Computed values

Calculations on intermetallic LaCo2 in R-3m with PBE yield a density ρ of 8.70 g/cm3, a decomposition energy ΔE_d (compound minus competing phases) of 43 meV per atom, a crystal binding energy relative to isolated atoms of 4.79 eV per atom and a DOS(E_F) of 0.86 per eV per atom.

With r2SCAN+rVV10, we obtain for Cs5Fe2O6 (cesium iron oxide) in C2/m a largest atomic magnetic moment of 3.11 Bohr magnetons, a magnetization of 0.00 T, a spin polarization ratio at the Fermi energy (absolute value) of 0.0 % and a ferromagnetic stabilization energy relative to the lowest competing magnetic order of -95 meV per magnetic atom.

With HSE06, we obtain for Ge1 O6 Sr4 in R-3c a calculated direct band gap of 4.53 eV, a density ρ of 5.41 g/cm3 and a decomposition energy ΔE_d (compound minus competing phases) of 99 meV per atom.

Calculations on Cr2VO6 (chromium vanadium oxide) in Cmcm with r2SCAN+U yield a density ρ of 4.06 g/cm3 and a decomposition energy ΔE_d (compound minus competing phases) of 41 meV per atom.

With r2SCAN, we obtain for Cr3 Ni3 P2 Si1 in P-62m a largest atomic magnetic moment of 2.91 Bohr magnetons, a magnetization of 1.02 T, a spin polarization ratio at the Fermi energy (absolute value) of 29 % and a ferromagnetic stabilization energy relative to the lowest competing magnetic order of 24.7 meV per magnetic atom.

With r2SCAN, we obtain for RbBeAs (rubidium beryllium arsenide) in P4/nmm a net spin moment of 0.00 Bohr magnetons per atom.

With r2SCAN+U, we obtain for spinel Ni3O4 a mean atomic volume of 9.8 Å3/atom.

Calculations on SrMgVN3 (strontium magnesium vanadium nitride) in Cc with a learned potential, on a structure that the potential relaxed and DFT didn't yield a V_MLIP (MLIP-relaxed geometry, not DFT-relaxed) of 14.28 Å3/atom, a MLFF formation energy E_form of the MLFF-optimised structure without DFT re-optimisation of -1.035 eV per atom and a MLIP energy above competing phases (MLIP-relaxed structure, no DFT relaxation) of 40 meV per atom.

Calculations on SrCaSnS4 (strontium calcium tin sulfide) in Ama2 with HSE06 yield a calculated direct band gap of 3.63 eV.

With r2SCAN, we obtain for F6 Pb1 Si1 in R-3m a formation energy from the elements of -3.15 eV per atom.

Calculations on intermetallic Li7Mg4Bi5 in I-4 with HSE06 yield a calculated direct band gap of 1.18 eV.

Calculations on Rb2PtP2 (rubidium platinum phosphide) in Cmcm with PBE yield a mean atomic volume of 30.0 Å3/atom.